First-principles data

YSe<sub>3</sub> in #63 by DFT-HSE06 → calculated band gap 0.00 eV
AgCoO<sub>3</sub> in #2 by DFT-HSE06 → calculated band gap 1.09 eV
MgCd<sub>5</sub>As<sub>2</sub>Cl<sub>6</sub> in #164 by DFT-HSE06 → calculated band gap 2.69 eV
KSr<sub>2</sub>NpO<sub>5</sub> in #71 by DFT-HSE06 → calculated band gap 3.25 eV
LiTl<sub>3</sub>O<sub>2</sub> in #12 by DFT-HSE06 → calculated band gap 1.16 eV
AgNp<sub>4</sub>O<sub>12</sub> in #2 by DFT-HSE06 → calculated band gap 2.48 eV
CsBeI3 in C2/m by DFT-HSE06 → calculated band gap 5.11 eV
PrNdCl<sub>3</sub> in #12 by DFT-HSE06 (remark: 4f levels left out) → calculated band gap 1.02 eV
manganese(III) orthophosphate in #62 by DFT-HSE06 → calculated band gap 2.55 eV
PbHfGe<sub>2</sub>O<sub>7</sub> in #5 by DFT-r2SCAN → calculated band gap 4.00 eV
pilsenite (Bi<sub>4</sub>Te<sub>3</sub>) by DFT-HSE06 → calculated band gap 0.00 eV
Sc6Te2S in C2/m by DFT-HSE06 → calculated band gap 0.00 eV
Rb<sub>2</sub>AgH<sub>3</sub> in #69 by DFT-HSE06 → calculated band gap 2.29 eV
K<sub>2</sub>(O<sub>2</sub>)F<sub>2</sub> in #14 by DFT-HSE06 → calculated band gap 3.85 eV
Cs2CeP2S7 in C2 by DFT-HSE06 → calculated band gap 3.32 eV
CsFe<sub>2</sub>PdBr<sub>8</sub> in #1 by DFT-HSE06 → calculated band gap 1.43 eV
Y12InGa7 in I4/mcm by DFT-r2SCAN → calculated band gap 0.00 eV
Mg<sub>3</sub>CrN<sub>3</sub> in #194 by DFT-HSE06 → calculated band gap 1.63 eV
Bi<sub>2</sub>NpMoO<sub>8</sub> in #65 by DFT-HSE06 → calculated band gap 1.51 eV
K<sub>3</sub>B<sub>5</sub>O<sub>8</sub>(OH)<sub>2</sub> in #43 by DFT-HSE06 → calculated band gap 6.69 eV
Y<sub>3</sub>AsTe<sub>2</sub> in #12 by r²SCAN+rVV10 → calculated band gap 0.00 eV
elpasolite Cs2NaLaF6 in Fm-3m by DFT-HSE06 → calculated band gap 8.78 eV
C<sub>16</sub>H<sub>11</sub>NO in #2 by DFT-HSE06 → calculated band gap 2.87 eV
Zr<sub>2</sub>Rh<sub>3</sub>Au in #164 by DFT-r2SCAN → calculated band gap 0.00 eV
Nb<sub>2</sub>FeRuSb<sub>2</sub> in #6 by DFT-HSE06 → calculated band gap 1.02 eV
Br6 K2 Rb1 Tl1 in R3, #146 by DFT-HSE06 → calculated band gap 2.92 eV
NaCuF<sub>2</sub> in #166 by DFT-HSE06 → calculated band gap 3.59 eV
RbBeF<sub>3</sub> in #19 by DFT-HSE06 → calculated band gap 9.10 eV
BaVN<sub>3</sub> in #11 by DFT-HSE06 → calculated band gap 0.38 eV
CuP2O6 in C2/c by DFT-HSE06 → calculated band gap 4.74 eV
C<sub>18</sub>H<sub>9</sub>F<sub>4</sub>NO<sub>2</sub> in #2 by r²SCAN+rVV10 → calculated band gap 1.89 eV
PtIn<sub>10</sub>S<sub>10</sub> in #55 by DFT-HSE06 → calculated band gap 0.35 eV